Computed values

- MgCd<sub>4</sub>O<sub>5</sub> (space group I4/m), (001) face, slab thickness = 9.2 Å: r²SCAN+D3(BJ) ionization potential 4.99 eV
- α-quartz GeO2 (space group P3121), (10-11) surface, 3.4 Å film: DFT-PBEsol ionization potential 6.97 eV
- CsO<sub>3</sub>Cl (space group R3m), (11-20) face, slab thickness = 12.7 Å: r²SCAN+rVV10 ionization potential 6.64 eV
- Ga3N2P (space group P3m1), (11-20) surface, 8.5 Å film: DFT-HSE06 ionization potential 5.29 eV
- Ba<sub>2</sub>Zr<sub>3</sub>O<sub>8</sub> (space group C2/m), (110) face, slab thickness = 17.2 Å: DFT-PBEsol ionization potential 5.08 eV
- K<sub>2</sub>Ni<sub>3</sub>S<sub>4</sub> (space group Fddd), (010) face, slab thickness = 5.0 Å: EV93 ionization potential 3.22 eV
- AgBS<sub>2</sub>, (001) surface slab, thickness: approx. 9 Å, indexing: ordered cell, substitution: Se for outermost S: TASK ionization potential 6.16 eV
- PbSnSSe (space group Cm), (010) surface, 6.3 Å film: DFT-HSE06 ionization potential 4.63 eV
- InGaNAs (space group R3m), (11-20) face, slab thickness = 3.7 Å: DFT-r2SCAN ionization potential 5.46 eV
- K<sub>2</sub>SrZn<sub>2</sub>S<sub>4</sub> (space group C2/m), (010) face, slab thickness = 8.0 Å: r²SCAN+D3(BJ)-ATM ionization potential 4.20 eV
- CdZnSSe (space group Pm), (010) face, slab thickness = 14.1 Å: DFT-PBEsol ionization potential 5.75 eV
- MgPb<sub>2</sub>SSe<sub>2</sub> (space group P3m1), (11-20) face, slab thickness = 8.2 Å: DFT-HSE06 ionization potential 5.35 eV
- CdHgZnS<sub>3</sub> (space group P2<sub>1</sub>), (100) face, slab thickness = 12.0 Å: DFT-PBEsol ionization potential 5.84 eV
- ScInTe<sub>3</sub> (space group Cmc2<sub>1</sub>), isolated sheet, thickness 1 layer: HSE03 ionization potential 5.55 eV
- Hf<sub>2</sub>S<sub>3</sub>Te, isolated sheet: HISS ionization potential 5.69 eV
- RbTlS (space group P3m1), (11-20) face, slab thickness = 4.3 Å: DFT-r2SCAN ionization potential 3.74 eV